Calculated properties

[MS2] Pd2In3 [No. 164]: density of states within about 0.4 eV of the Fermi level = 0.273 states/eV per atom
[rMS-RPBEl] CuSbSnS4 [Imma], neutral S interstitial, 28-atom cell: density of states within about 0.4 eV of the Fermi level = 0.127 states/eV per atom
[DFT-PBEsol] PdAu2Zn5 [C2/m], Pt substituting for Pd, 1 in 4: density of states within about 0.4 eV of the Fermi level = 0.236 states/eV per atom
[MS-PBEl] V3Se4 [No. 12]: density of states within about 0.4 eV of the Fermi level = 0.658 states/eV per atom, spin polarisation near the Fermi level = 15.25 %, largest spin moment on one atom = 1.931 μB
[DFT-r2SCAN] Fe4Co3Ni3 [No. 6]: density of states within about 0.4 eV of the Fermi level = 0.808 states/eV per atom, spin polarisation near the Fermi level = -68.01 %, largest spin moment on one atom = 2.958 μB
[LAK] ordered Sn0.375Si0.125Ge0.5 [No. 38], neutral Ge-site vacancy (site 3 of 3), periodic cell with 32 atoms: density of states within about 0.4 eV of the Fermi level = 0.188 states/eV per atom
[DFT-PBEsol] Cs2OsCl6 [No. 225], neutral Cl-site vacancy, periodic cell with 36 atoms: density of states within about 0.4 eV of the Fermi level = 0.499 states/eV per atom, spin polarisation near the Fermi level = -80.71 %, net spin moment of the cell = 7.001 μB, largest spin moment on one atom = 1.322 μB
[vdW-DF-C09] Hf2S [P63/mmc]: density of states within about 0.4 eV of the Fermi level = 0.469 states/eV per atom
[optPBE-vdW] InBi [No. 129]: density of states within about 0.4 eV of the Fermi level = 0.346 states/eV per atom
[OFR2] Ti3Al7 [No. 2], neutral Al-site vacancy (site 1 of 4), periodic cell with 30 atoms: density of states within about 0.4 eV of the Fermi level = 0.475 states/eV per atom
[SG4] Ca2Ag4Al5 [No. 69], Sn atom occupying an Al lattice site (site 3 of 3), 1 in every 15 substituted: density of states within about 0.4 eV of the Fermi level = 0.330 states/eV per atom
[DFT (LDA)] Sc8Se [P-62m], neutral Sc interstitial, 27-atom cell: density of states within about 0.4 eV of the Fermi level = 1.316 states/eV per atom
[DFT-HSE06] La2ScRh4Si3 [No. 21]: density of states within about 0.4 eV of the Fermi level = 0.425 states/eV per atom
[DFT-PBEsol] HfMoN [P4/nmm]: density of states within about 0.4 eV of the Fermi level = 0.411 states/eV per atom
[DFT-HSE06] Hf3Co4Si4 [No. 71], neutral Si-on-Co antisite, periodic cell with 33 atoms: density of states within about 0.4 eV of the Fermi level = 0.320 states/eV per atom
[WC] LaMnSiN [No. 129]: density of states within about 0.4 eV of the Fermi level = 0.518 states/eV per atom, spin polarisation near the Fermi level = 8.71 %, largest spin moment on one atom = 1.691 μB